First-principles data

[PET-OMat-S (machine-learned potential)] Ti₅Ni₆Al (No. 71): E_form = -0.43 eV per atom
[MACE-MPA-0 (machine-learned potential)] Y₂Fe₃Al (No. 194): G_VRH = 42.83 GPa, E_VRH = 110.2 GPa, second-order elastic constant C11 = 160.2 GPa, second-order elastic constant C12 = 60.07 GPa, second-order elastic constant C13 = 50.20 GPa, second-order elastic constant C33 = 137.5 GPa
[WC] RuNi₄Al₅(110) surface (No. 12), 7.7 Å thick layer: E_vac − E_F = 4.43 eV
[PBEsol] SrGa6 (P4/nbm), (101) surface, 4.8 Å film: calculated bandgap = 0.00 eV
[MACE-MPA-0 (machine-learned potential)] K₂NaBP₂ (No. 12): G_VRH = 8.93 GPa, E_VRH = 23.53 GPa, Poisson's ratio (Voigt–Reuss–Hill average) = 0.318, longitudinal sound speed in the polycrystalline material = 4.313 km s⁻¹, v_t (polycrystal) = 2.230 km s⁻¹, θ_D from elastic constants = 248.3 K
[rVV10] In₃Ga₅Se₄S₄ (No. 156), Bi_Se (site 4 of 4), 1 in every 12 substituted: substitutional energy = 2.08 eV
[r²SCAN] quartz (silicon(IV) oxide) (No. 154), Na_Si, Na doping level: 5.56% (remark: doubtful: the cell's symmetry or starting geometry may have kept it from a lower structure): calculated maximum gap around the Fermi energy = 4.961 eV, calculated E_gap (HOMO-LUMO) = 0.000 eV; vs experiment: undoped SiO2 (hexagonal, P3121): band gap 8.9 eV (direct)
[HSE06] LaNbO4 (I41/a), (101) surface, 9.7 Å film: surface energy γ = 0.92 J/m2